First-principles data

1. tetragonal F4Tl2Zn in I4/mmm, No. 139, -2% equibiaxial strain in (001): HSE06 energy at which optical absorption first reaches 10 per micrometre 4.890 eV, reflectivity at 589 nm 7.988 %, real refractive index (589 nm) 1.788, imaginary refractive index (589 nm) 0.000, real refractive index (193 nm) 1.861, imaginary refractive index (193 nm) 0.973
2. CaNbVO6 in P1: PBEsol (remark: doubtful: it relaxed to a cell whose proportions differ from the given one's by over 8%) energy at which optical absorption first reaches 10 per micrometre 2.807 eV, reflectivity at 589 nm 17.52 %, real refractive index (589 nm) 2.440, imaginary refractive index (589 nm) 0.000, real refractive index (193 nm) 1.903, imaginary refractive index (193 nm) 1.238